DFT results

1. Au2Sn2Sr (I4/mmm, No. 139): hybrid DFT (HSE06) (remark: doubtful: it includes the strain energy of another functional's geometry) formation energy -0.51 eV atom⁻¹
2. O4SiTi (I-4, No. 82), (001) plane strained biaxially by -1.5%: DFT (PBEsol) (remark: doubtful: the cell's symmetry or starting geometry may have kept it from a lower structure) energy difference ΔE with respect to the unstrained lattice 2.530 meV atom⁻¹, average in-plane stress (tensile positive) -1.203 GPa
3. SSeSn4Te2 (R3m, No. 160), (11-20) plane strained biaxially by +3.6%: DFT (r2SCAN) (remark: doubtful: the cells may differ in a second way, such as a distortion that only some of them made, so their differences needn't come from the stated change) frequency of the lowest Γ-point optical mode (negative values denote imaginary frequencies) 24.15 cm⁻¹
4. BaO6V2 (Pbam, No. 55): HISS theoretical Eg^dir 4.305 eV
5. Tl2SnHg2Te4 (C2/m): DFT (PBEsol) (remark: doubtful: the gap is so narrow that the bands may be crossed or inverted) theoretical Eg^dir 0.536 eV
6. L12 Ni3Ge (Pm-3m), -0.8% uniaxial strain along [111]: hybrid DFT (HSE06) frequency of the lowest Γ-point optical mode (negative values denote imaginary frequencies) 157.3 cm⁻¹
7. CaMgSi2Al (I-4m2), on the lattice of CaMgGa2Al: MS1 N(E) within ~0.2 eV of EF 0.353 states/eV per atom
8. C3Si2Ti (P3m1, No. 156), (10-10) plane strained biaxially by +1%, remaining dimensions unchanged: PET-OMAD-S+D3(BJ) (machine-learned potential) energy difference ΔE with respect to the unstrained lattice 3.429 meV atom⁻¹, average in-plane stress (tensile positive) 4.811 GPa
9. BeMg2S4Zn (R3m, No. 160): DFT (PBEsol) incompressibility 69 GPa
10. AlGaSe5 (I-4, No. 82), pressure: 1 GPa: DFT (r2SCAN) static εr 22.2
11. CdSnTe4Zn2 (C2/m, No. 12): OFR2 theoretical energy gap 0.00 eV
12. C5GeSi5Sn (P3m1, No. 156): hybrid DFT (HSE06) N(E) within ~0.4 eV of EF 0.094 states/eV per atom